Calculated properties

With r2SCAN meta-GGA, we obtain for an O atom (bonded to 2 Ga and 1 Zn; 3.42 Å from the defect) at interstitial H (charge -1; as H on metal; nearest metals Ga at 1.6 Å, Zn at 2.1 Å, Ga at 3.2 Å, Zn at 3.4 Å and In at 3.7 Å) in low-density amorphous InGaZnO₄ (4.75 g/cm³) (remark: not checked against measurements; a learned potential made the glass; usually not the lowest form at this charge; without the cell's charged background, about 0.2 eV higher per unit of positive charge; with the core hole its sign may differ) an initial-state ΔBE(O 1s) vs. the O mean in the defect-free film of -0.85 eV and a ΔE_B(O 1s, initial state) with respect to the same site in the defect-free cell of -0.09 eV.
Calculations on an O atom (bonded to 1 In, 1 Ga and 1 Zn; 3.58 Å from the defect) at an O vacancy holding two H (charge +2; as one H on metal and a hydroxyl; the missing O was bonded to 2 In and 1 Ga; nearest metals Ga at 1.9 Å, In at 2.1 Å, In at 2.2 Å, Ga at 3.2 Å and Ga at 3.2 Å) in amorphous phase of In-Ga-Zn-O with 1:3:2 cation stoichiometry with r2SCAN meta-GGA (remark: not checked against measurements; a learned potential made the glass; without the cell's charged background, about 0.2 eV higher per unit of positive charge; with the core hole its sign may differ) yield an initial-state ΔBE(O 1s) vs. the O mean in the defect-free film of -0.16 eV and a ΔE_B(O 1s, initial state) with respect to the same site in the defect-free cell of 0.43 eV.
Calculations on an O atom (bonded to 1 In, 1 Ga and 1 Zn; 2.76 Å from the defect) at an O vacancy holding two H (charge 0; as two H on metals; the missing O was bonded to 4 In; nearest metals In at 1.9 Å, In at 2.2 Å, In at 2.4 Å, In at 2.4 Å and Ga at 3.4 Å) in amorphous In-Ga-Zn oxide (In:Ga:Zn = 3:1:2) with r2SCAN meta-GGA (remark: not checked against measurements; a learned potential made the glass; with the core hole its sign may differ) yield an initial-state ΔBE(O 1s) vs. the O mean in the defect-free film of -0.28 eV and a ΔE_B(O 1s, initial state) with respect to the same site in the defect-free cell of -0.13 eV.
Calculations on an O atom (bonded to 2 In and 2 Zn; to 2 In and 1 Zn without the defect; 2.79 Å from the defect) at interstitial H (charge -1; as H on metal; nearest metals Zn at 1.7 Å, In at 1.9 Å, Zn at 2.3 Å, In at 2.7 Å and In at 3.3 Å) in amorphous phase of In-Ga-Zn-O with 3:1:1 cation stoichiometry with r2SCAN meta-GGA (remark: not checked against measurements; a learned potential made the glass; usually not the lowest form at this charge; includes a lasting rearrangement of the glass; without the cell's charged background, about 0.2 eV higher per unit of positive charge; with the core hole its sign may differ) yield an initial-state ΔBE(O 1s) vs. the O mean in the defect-free film of -0.68 eV and a ΔE_B(O 1s, initial state) with respect to the same site in the defect-free cell of -0.26 eV.
Calculations on an O atom (bonded to 3 Ga; 2.30 Å from the defect) at an O vacancy (charge 0; the missing O was bonded to 4 Ga; nearest metals Ga at 1.5 Å, Ga at 1.8 Å, Ga at 2.3 Å, Ga at 2.3 Å and Ga at 3.4 Å) in Ga₂O₃ in the amorphous phase with r2SCAN meta-GGA (remark: not checked against measurements; a learned potential made the glass; with the core hole its sign may differ) yield an initial-state ΔBE(O 1s) vs. the O mean in the defect-free film of 0.56 eV and a ΔE_B(O 1s, initial state) with respect to the same site in the defect-free cell of 0.24 eV.
Calculations on an O atom (neighbours Zn at 1.94 Å (which has 4 O), In at 2.05 Å (5 O), In at 2.16 Å (5 O)) in amorphous phase of In-Ga-Zn-O with 4:2:3 cation stoichiometry (defect-free, quenched sample 1) with r2SCAN meta-GGA (remark: not checked against measurements; a learned potential made the glass) yield an initial-state ΔBE(O 1s) vs. the O mean in the defect-free film of 0.08 eV.
With r2SCAN meta-GGA, we obtain for an O atom (bonded to 1 In and 2 Ga; 2.93 Å from the defect) at an O vacancy holding one H (charge +1; as H on metal; the missing O was bonded to 1 In and 2 Ga; nearest metals Ga at 2.1 Å, Ga at 2.5 Å, In at 3.1 Å, Ga at 3.2 Å and Ga at 3.6 Å) in amorphous indium-gallium oxide (2:1 In:Ga) (remark: not checked against measurements; a learned potential made the glass; without the cell's charged background, about 0.2 eV higher per unit of positive charge; with the core hole its sign may differ) an initial-state ΔBE(O 1s) vs. the O mean in the defect-free film of 0.55 eV and a ΔE_B(O 1s, initial state) with respect to the same site in the defect-free cell of 0.11 eV.
With r2SCAN meta-GGA, we obtain for an O atom (bonded to 1 In and 3 Zn; 1.82 Å from the defect) at an O vacancy (charge +2; the missing O was bonded to 2 In and 2 Zn; nearest metals In at 1.6 Å, Zn at 2.8 Å, In at 2.8 Å, Zn at 3.2 Å and Zn at 3.2 Å) in amorphous indium-zinc oxide (1:3 In:Zn) (remark: not checked against measurements; a learned potential made the glass; includes a lasting rearrangement of the glass; without the cell's charged background, about 0.2 eV higher per unit of positive charge; with the core hole its sign may differ) an initial-state ΔBE(O 1s) vs. the O mean in the defect-free film of 0.46 eV and a ΔE_B(O 1s, initial state) with respect to the same site in the defect-free cell of 0.39 eV.
With r2SCAN meta-GGA, we obtain for an O atom (bonded to 1 Ga and 2 Zn; 2.93 Å from the defect) at an O vacancy holding one H (charge +1; as H on metal; the missing O was bonded to 2 Ga and 1 Zn; nearest metals Zn at 1.9 Å, Ga at 1.9 Å, Ga at 1.9 Å, Ga at 3.2 Å and Ga at 3.4 Å) in amorphous phase of In-Ga-Zn-O with 1:1:4 cation stoichiometry (remark: not checked against measurements; a learned potential made the glass; without the cell's charged background, about 0.2 eV higher per unit of positive charge; with the core hole its sign may differ) an initial-state ΔBE(O 1s) vs. the O mean in the defect-free film of -0.09 eV and a ΔE_B(O 1s, initial state) with respect to the same site in the defect-free cell of 0.26 eV.